Simulation summary

Within HSE06 on r2SCAN geometries, a Ga atom (bonded to 4 O; 3.99 Å from the defect) at an O vacancy (charge 0; the missing O was bonded to 3 Ga; nearest metals Ga at 1.5 Å, Ga at 1.8 Å, Ga at 2.4 Å, Ga at 2.9 Å and In at 3.6 Å) in indium gallium oxide (amorphous, 1 In per 5 Ga) (remark: such values missed their lab check; a learned potential made the glass) is found to have a quadrupole coupling C_Q of ⁷¹Ga of 12.5 MHz.
Within LAK on r2SCAN geometries, a Ga atom (bonded to 4 O; 2.81 Å from the defect) at an O vacancy holding one H (charge +1; as H on metal; the missing O was bonded to 2 Ga and 1 Zn; nearest metals Ga at 1.6 Å, Zn at 2.3 Å, Ga at 2.8 Å, Ga at 2.8 Å and Ga at 3.2 Å) in gallium zinc oxide (amorphous, 5 Ga per 1 Zn) (remark: such values missed their lab check; a learned potential made the glass) is found to have a quadrupole coupling C_Q of ⁷¹Ga of 29.1 MHz.